At the r2SCAN+rVV10 level, a surface W atom (bonded to 10 W, and to 2 Cl of the adsorbate; 0.1 Å above the adsorbate-free surface's top heavy atom) beside the adsorbed product of the step MoCl3* → MoCl2* + Cl* (earlier: MoCl5 dissociates at its bond to Cl, then the fragment gives Cl to the face) on pristine W(110) (surface concentration Γ = 0.88 nm⁻²) (remark: one Cl had left the Mo atom beforehand, which the equation doesn't show; the product may have lower forms) shows a shortest bond length W-W of 2.75 Å, a longest bond length W-W of 3.18 Å and a bond length W-Cl (to the adsorbate) of 2.60 Å.